DFT results

PBEsol gives the band of the O-H stretch of hydrogen-bonded OH bonded to Ru and Si (one mode per cell) at the reacting site before the step O-H* + O-Ru(C5H5)* → (O)2Ru* + CpH (earlier: RuCp2 binds at O-H and loses Cp as CpH) on amorphous SiO2 with a surface OH density of 4.1 nm⁻² (cell area 1.5 nm²) (remark: such values missed their lab check in r2SCAN+rVV10; one small patch, and a learned potential made the glass) a ν̃_harm of 2921 cm-1.